First-principles data

We ran r2SCAN+rVV10 on Al2BiSb (space group P-4m2) and found that its formation energy is -0.10 eV/atom.
We ran r2SCAN meta-GGA on GaSiP (space group Imm2) (treated as non-magnetic) and found that its formation energy is -0.31 eV/atom.
When Mn2Pt (space group Cmmm) is calculated with r2SCAN meta-GGA, the calculated band gap is 0.00 eV.
We ran r2SCAN meta-GGA on Ga3WN5 (space group P21) and found that its formation energy is -0.46 eV/atom.
When ScMo2N3 (space group Cmcm) is calculated with r2SCAN meta-GGA, the formation energy is -1.01 eV/atom.
We ran HSE06 hybrid DFT on Sc2I2Br (space group C2/m) and found that its calculated least direct gap is 1.04 eV and its calculated band gap with spin-orbit coupling is 0.83 eV.
When Y2MnBBi (space group Cmcm) is calculated with r2SCAN+rVV10, the volume is 22.2 Å³/atom.
When Sc(AsF6)F2 (space group P212121) is calculated with r2SCAN+rVV10, the magnetic moment is 0.00 μB/atom.
When NiAlGe2 (space group P-3m1) is calculated with r2SCAN meta-GGA, the volume is 17.4 Å³/atom.
We ran r2SCAN meta-GGA on CaMgPb (space group Pnma) and found that its calculated band gap is 0.00 eV.
When BaGa2GeTe5 (space group P-1) is calculated with r2SCAN+rVV10, the calculated band gap is 0.26 eV.
We ran r2SCAN meta-GGA on the (1 1 0) facet of YCo4Si2 (space group P42/mnm) and found that its surface energy is 1.76 J/m2.